formula	symmetry	case	functional	DOS near E<sub>F</sub> (about ±0.4 eV) [states/eV per atom]
Ca-Ni-Sn compound Ca<sub>2</sub>NiSn<sub>2</sub>	C2/m	neutral vacant Ni site (Va<sub>Ni</sub>), 30-atom host supercell	PBEsol	0.556